Zn₅Au₂Ca in Immm, no. 71
functional: PBEsol
lowest ω_opt(Γ) (< 0 if imaginary): 40.42 cm-1

CoYSi in P4/nmm, no. 129
functional: PET-OMat-S (machine-learned potential)
lowest ω_opt(Γ) (< 0 if imaginary): 135.2 cm-1

Co₅Ta in Cmmm, no. 65
functional: PET-OMat-S (machine-learned potential)
lowest ω_opt(Γ) (< 0 if imaginary): 128.2 cm-1

Zn₂Cd₂KAs₃ in R-3m, no. 166
functional: PET-MAD-S 1.6 (machine-learned potential)
lowest ω_opt(Γ) (< 0 if imaginary): 25.29 cm-1